{"compound": "BaSr3Sn4O12", "space_group": "Pm", "system": "119Sn Mössbauer spectrum", "method": "r²SCAN", "mean IS (vs. CaSnO3 or SnO2) [mm/s]": 0.04}
{"compound": "Y5Sn11", "space_group": "Immm, No. 71", "system": "119Sn Mössbauer spectrum", "method": "r²SCAN", "mean IS (vs. CaSnO3 or SnO2) [mm/s]": 2.23}
{"compound": "Y2Pt3Sn5", "space_group": "Ibam, No. 72", "system": "119Sn Mössbauer spectrum", "method": "r²SCAN", "mean IS (vs. CaSnO3 or SnO2) [mm/s]": 1.76}
{"compound": "Ti2Ir3Sn2", "space_group": "R3m", "system": "119Sn Mössbauer spectrum", "method": "r²SCAN", "mean IS (vs. CaSnO3 or SnO2) [mm/s]": 1.27}
{"compound": "Sn4OS3", "space_group": "Pmn21, No. 31", "system": "119Sn Mössbauer spectrum", "method": "r²SCAN+rVV10", "mean IS (vs. CaSnO3 or SnO2) [mm/s]": 3.07}
{"compound": "Ti6Sn5", "space_group": "P63/mmc", "system": "119Sn Mössbauer spectrum", "method": "r²SCAN", "mean IS (vs. CaSnO3 or SnO2) [mm/s]": 1.83}
{"compound": "MgNi15Sn4", "space_group": "P4/mmm, No. 123", "system": "119Sn Mössbauer spectrum", "method": "r²SCAN", "mean IS (vs. CaSnO3 or SnO2) [mm/s]": 1.41}
{"compound": "Sr2Zn3InSn4", "space_group": "P-4m2, No. 115", "system": "119Sn Mössbauer spectrum", "method": "r²SCAN", "mean IS (vs. CaSnO3 or SnO2) [mm/s]": 2.06}
{"compound": "La2Pd4CuSn3", "space_group": "P-4m2, No. 115", "system": "119Sn Mössbauer spectrum", "method": "r²SCAN", "mean IS (vs. CaSnO3 or SnO2) [mm/s]": 1.72}
{"compound": "Ba2Sn3Sb", "space_group": "Fmmm, No. 69", "system": "119Sn Mössbauer spectrum", "method": "r²SCAN", "mean IS (vs. CaSnO3 or SnO2) [mm/s]": 2.43}
{"compound": "YPtSn3", "space_group": "I4mm, No. 107", "system": "119Sn Mössbauer spectrum", "method": "r²SCAN", "mean IS (vs. CaSnO3 or SnO2) [mm/s]": 2.05}
{"compound": "Mg3Ni2Sn3", "space_group": "Cmcm", "system": "119Sn Mössbauer spectrum", "method": "r²SCAN", "mean IS (vs. CaSnO3 or SnO2) [mm/s]": 1.89}
{"compound": "Mg4Pd5Sn6", "space_group": "R3m, No. 160", "system": "119Sn Mössbauer spectrum", "method": "r²SCAN", "mean IS (vs. CaSnO3 or SnO2) [mm/s]": 1.91}
{"compound": "Sn3GeSe4", "space_group": "P2/c, No. 13", "system": "119Sn Mössbauer spectrum", "method": "r²SCAN+rVV10", "mean IS (vs. CaSnO3 or SnO2) [mm/s]": 3.64}
{"compound": "La2Rh4PtSn3", "space_group": "P-4m2, No. 115", "system": "119Sn Mössbauer spectrum", "method": "r²SCAN", "mean IS (vs. CaSnO3 or SnO2) [mm/s]": 1.71}
{"compound": "Ca2Ir3AgSn4", "space_group": "P-4m2", "system": "119Sn Mössbauer spectrum", "method": "r²SCAN", "mean IS (vs. CaSnO3 or SnO2) [mm/s]": 1.61}